{"formula": "lithium silver oxide (Li4AgO3)", "sg": "Pmmm", "case": "double counting: following, bands: r2scan, kelvin: 600", "xc": "r²SCAN+DMFT at 600 K, paramagnetic", "largest persistent on-site moment along one axis in the paramagnetic DMFT solution [Bohr magnetons]": 0.59, "largest instantaneous local magnetic moment along one axis from DMFT [Bohr magnetons]": 0.79}